SrCaAg (I4mm) by r2SCAN → average volume per atom 34.1 Å³/atom